When a neutral In vacancy (site 1 of 2) in CdIn2GeO6 (space group R3) (40-atom cell, from the pure elements) is calculated with HSE06 (remark: doubtful: it includes the strain energy of another functional's geometry), the defect formation enthalpy ΔH$_f$ is 8.51 eV.
We ran HSE06 on a neutral strontium vacancy (next to 12 Pt and 4 Sr) in Pt$_8$Sr$_3$Y (space group Cm) (36-atom host supercell, chemical potentials taken from the elemental phases) (remark: doubtful: it includes the strain energy of another functional's geometry) and found that its defect formation enthalpy ΔH$_f$ is 1.65 eV.